DFT results

[MS-PBEl] PtSe₂ (platinum diselenide) (No. 166), two-dimensional crystal, 3-layer-thick film: CBM depth below vacuum = 4.3 eV
[r²SCAN] PtGaS (100) surface (No. 4), film 11.0 angstroms in thickness: CBM depth below vacuum = 5.0 eV
[HSE06+D3(BJ)] WMoS₂Se₂ (No. 26), two-dimensional crystal, layer number N = 1: CBM depth below vacuum = 3.8 eV
[r²SCAN] Na₃H₂I, (100) slab, about 9 Å thick, orientation given in the ordered crystal's axes, with silver in place of the outermost sodium: CBM depth below vacuum = 3.2 eV
[HISS] Al₄PAsSb₂ (112̄0) surface (No. 156), film 4.1 angstroms in thickness: CBM depth below vacuum = 3.5 eV
[r²SCAN] Ag₂HgI₄ (silver tetraiodomercurate) (No. 121), (101) surface, film 11.3 angstroms in thickness: CBM depth below vacuum = 4.2 eV
[r²SCAN] LiMgBN₂ (100) surface (No. 119), film 7.6 angstroms in thickness: CBM depth below vacuum = 2.0 eV
[DFT-LDA] Pb₃SnSe₂Te₂ (010) surface (No. 8), film 11.0 angstroms in thickness: CBM depth below vacuum = 4.2 eV
[HSE] SnSTe (110) surface (No. 74), film 5.5 angstroms in thickness: CBM depth below vacuum = 4.3 eV
[r²SCAN+D3(BJ)] 4H-lead iodide (No. 186), two-dimensional crystal, 4-layer-thick film: CBM depth below vacuum = 3.8 eV
[HSE] YGaN₂ (112̄0) surface (No. 156), film 5.3 angstroms in thickness: CBM depth below vacuum = 2.2 eV
[GGA-PBEsol] Ca2CdO3, (001) film, about 10 Å thick ({110} on the underlying cubic axes), with Mg for the outermost Ca: CBM depth below vacuum = 3.5 eV
[HSE] SrTaF₇ (010) surface (No. 11), film 10.8 angstroms in thickness: CBM depth below vacuum = 3.3 eV
[GGA-PBEsol] Zr2N2O (C2/m), (010) surface, 4.3 Å film: CBM depth below vacuum = 2.5 eV
[r²SCAN+D4] AgCd₂GaSe₄ (010) surface (No. 8), film 8.4 angstroms in thickness: CBM depth below vacuum = 4.2 eV
[GGA-PBEsol] Zn₂GaPN₄ (100) surface (No. 82), film 8.9 angstroms in thickness: CBM depth below vacuum = 5.5 eV